{"compound": "BaSrZn2Sn2", "space_group": "P-3m1", "method": "rev-vdW-DF2", "formation energy [eV per atom]": -0.58}
{"compound": "CaCuTeF", "space_group": "P4/nmm", "method": "vdW-DF3-opt2", "formation energy [eV per atom]": -1.92}
{"compound": "Ti6ZnAs2", "space_group": "P-62m", "method": "PET-OMat-S (machine-learned potential)", "formation energy [eV per atom]": -0.57}
{"compound": "Ti2NbSn", "space_group": "Fm-3m", "method": "LDA", "formation energy [eV per atom]": -0.33}
{"compound": "Hf3Rh2Pt", "space_group": "P4/mmm", "method": "PET-MAD-S 1.6 (machine-learned potential)", "formation energy [eV per atom]": -0.91}
{"compound": "KBrF2", "space_group": "P6_3/mmc", "method": "LDA", "formation energy [eV per atom]": -2.01}
{"compound": "Hf2BSe", "space_group": "R3m", "method": "HSE06", "formation energy [eV per atom]": -1.12}
{"compound": "FePt2Zn", "space_group": "P4/mmm", "method": "HSE06", "formation energy [eV per atom]": -0.63}
{"compound": "AgSn2P3", "space_group": "Cc", "method": "optB88-vdW", "remark": "doubtful: it includes the strain energy of another functional's geometry", "formation energy [eV per atom]": 0.03}
{"compound": "ScMoSnN", "space_group": "P-3m1", "method": "PBEsol", "formation energy [eV per atom]": -0.80}
{"compound": "K2NaSb", "space_group": "F-43m", "method": "MACE-MPA-0 (machine-learned potential)", "formation energy [eV per atom]": -0.39}
{"compound": "YSH", "space_group": "P-6m2", "method": "RPA@r2SCAN", "formation energy [eV per atom]": -1.83}
{"compound": "Sr2CaMgO4", "space_group": "I-4m2", "method": "RPA@r2SCAN", "formation energy [eV per atom]": -2.94}
{"compound": "YInSc2Al2N6", "space_group": "Cm", "method": "r2SCAN+SOC", "formation energy [eV per atom]": -1.37}
{"compound": "Co2CuAl5", "space_group": "Pm", "method": "optB88-vdW", "remark": "doubtful: it includes the strain energy of another functional's geometry", "formation energy [eV per atom]": -0.27}
{"compound": "In2Al5As7", "space_group": "R3m", "method": "LDA", "remark": "doubtful: it includes the strain energy of another functional's geometry", "formation energy [eV per atom]": -0.37}